Computed values

PBE gives monoclinic AlY3O6 (Cm) (+2.25% shear strain between [100] and [010]) an energy difference ΔE with respect to the unstrained lattice of 2.016 meV per atom and a shearing stress (τ) of 2.133 GPa.
SevenNet-l3i5 (machine-learned potential) gives monoclinic Ti2ScYO7 (C2) (+2% uniaxial strain along [100], other dimensions held) an energy difference ΔE with respect to the unstrained lattice of 3.523 meV per atom and a uniaxial stress (tension positive) of 3.844 GPa.
SevenNet-l3i5 (machine-learned potential) predicts that w-AlN (+1.5% biaxial strain in the (0001) plane) has an energy difference ΔE with respect to the unstrained lattice of 6.304 meV per atom and a direction-averaged in-plane stress σip (positive for tension) of 6.172 GPa.
PET-OMAD-S (machine-learned potential) gives rhombohedral Nb2AgLiO6 (R3) (+3.6% biaxial strain in the (0001) plane, other dimensions held) an energy difference ΔE with respect to the unstrained lattice of 29.87 meV per atom and a direction-averaged in-plane stress σip (positive for tension) of 10.15 GPa.